Computed values

According to r²SCAN+D3(BJ), YZrC2 [P4/mmm] has a density of states within about 0.2 eV of the Fermi level of 0.433 states/eV per atom, a mean Fermi velocity of 6.245 10⁵ m/s, a Drude plasma energy (mean over directions) of 5.803 eV, a Drude plasma energy (in the basal plane) of 5.849 eV, a Drude plasma energy (along c) of 5.710 eV and a resistivity times mean free path, ρλ (mean over directions) of 9.788 10⁻¹⁶ Ω m².

At the r2SCAN level, Pd4PtAg4 [No. 139] (uniaxial strain ∥ [001]: +2%) shows a density of states within about 0.2 eV of the Fermi level of 0.475 states/eV per atom, an energy relative to the unstrained cell of 1.435 meV/atom and a uniaxial stress, positive in tension of 1.446 GPa.

At the HSE06 level, Nb4CN [I-4m2] shows a density of states within about 0.2 eV of the Fermi level of 0.607 states/eV per atom.

At the LDA level, PbSn2ZnTe4 [No. 12] shows a density of states within about 0.2 eV of the Fermi level of 0.162 states/eV per atom.

According to AM05, PtPdNi2Si2 [No. 156] (remark: doubtful: it relaxed to a cell whose proportions differ from the given one's by over 8%) has a density of states within about 0.2 eV of the Fermi level of 0.500 states/eV per atom.

At the HSE06 level, YAgSi [No. 186] (keeping the YAgGe lattice) shows a density of states within about 0.2 eV of the Fermi level of 0.099 states/eV per atom.

According to PBEsol+SOC, BaVNiP2 [No. 119] (under biaxial strain of +1.6% in the (110) plane) has a density of states within about 0.2 eV of the Fermi level of 0.452 states/eV per atom, a largest spin moment on one atom of 0.947 μB and a largest orbital moment on one atom, in size of 0.005 μB.

According to r2SCAN, Y4NiCu3 [No. 123] (keeping the Sc4NiCu3 lattice) has a density of states within about 0.2 eV of the Fermi level of 0.565 states/eV per atom.

At the TM level, TiW2NbC2 [No. 6] shows a density of states within about 0.2 eV of the Fermi level of 0.365 states/eV per atom.

At the LAK level, Au2Cu3 [No. 139] (at 3 GPa) shows a density of states within about 0.2 eV of the Fermi level of 0.268 states/eV per atom.

At the BEEF-vdW level, Y4AsP2Se [No. 10] (under biaxial strain of -0.75% in the (001) plane) shows a density of states within about 0.2 eV of the Fermi level of 0.225 states/eV per atom, an energy relative to the unstrained cell of 1.305 meV/atom and a mean in-plane stress, positive in tension of -1.161 GPa.

At the PBEsol level, CdPbSnSe3 [No. 156] (keeping the MgPbSnSe3 lattice) shows a density of states within about 0.2 eV of the Fermi level of 0.022 states/eV per atom.